{"formula": "C17H15BrO3", "sg": "P-1", "xc": "r²SCAN+rVV10", "electron density of states mass [m_e]": 14, "effective density of conduction states at 300 K [per cm³]": 1.3e+21, "distance to the next conduction band [eV]": 0.00, "hole mass [m_e]": 9.8, "hole density of states mass [m_e]": 8.2, "effective density of valence states at 300 K [per cm³]": 5.9e+20}
{"formula": "F8KPaRb2", "sg": "I-4m2", "xc": "r2SCAN", "volume [Å³ per atom]": 19}
{"formula": "NiPdSrZn", "sg": "R3m", "xc": "r2SCAN", "permittivity at 633 nm (ε1)": -3.9, "permittivity at 633 nm (ε2)": 13}
{"formula": "BiBr6InSn", "sg": "P-31c", "xc": "r²SCAN+rVV10", "mean electron effective mass [electron masses]": 0.56}